DFT results

Formula  Symmetry  Method  Volume [Å³ per atom]
Ca₃MgZn₃  Imm2, no. 44  r2SCAN  25.9